Computed values

Calculations on Ru in the Σ11 (113) symmetric grain boundary with a [1-10] tilt axis in bcc Mo (1.01 solute atoms per nm²) with r²SCAN (remark: this method missed its lab check) yield a segregation energy from its most stable site in bulk Mo (negative if bound) (most stable site) of -1.11 eV.
Calculations on tantalum interfacial diffusion at the coincidence-lattice interface of Mo(110) against Ti-terminated TiN(111) (matched at 14:13 surface cells, rotated by 0.8°, TiN strained by 0.2% and -2.7%) with RPBE (remark: the same calculation in r2SCAN missed its lab check; an idealized interface) yield a segregation energy from its most stable site in bulk Mo (negative if bound) of 0.09 eV.
With rev-vdW-DF2, we obtain for O diffusion along the metastable form of the coincidence interface of Mo(110) with two sheets of graphene (matched at 16:22 surface cells, rotated by 6.2°, graphene strained by -0.1% and -2.6%) (remark: the same calculation in r2SCAN missed its lab check; an idealized interface; some host atoms leave their sites in the lowest form; the clean interface may be only metastable) a segregation energy from its most stable site in bulk Mo (negative if bound) of -3.00 eV.
Calculations on O diffusion along the coincidence interface of Mo(110) with Si-terminated 3C-SiC(111) (matched at 6:5 surface cells, rotated by 19.5°, SiC strained by 2.3% and 0.2%) with RPBE (remark: the same calculation in r2SCAN missed its lab check; an idealized interface) yield a segregation energy from its most stable site in bulk Mo (negative if bound) of -2.12 eV.
With PBEsol, we obtain for H diffusion along the coincident-site Mo(110)/TaN(0001) heterointerface (Ta-terminated, WC-type TaN) (matched at 15:14 surface cells, rotated by 0.4°, TaN strained by 1.4% and -0.7%) (remark: the same calculation in r2SCAN missed its lab check; an idealized interface) a segregation energy from its most stable site in bulk Mo (negative if bound) of -0.85 eV.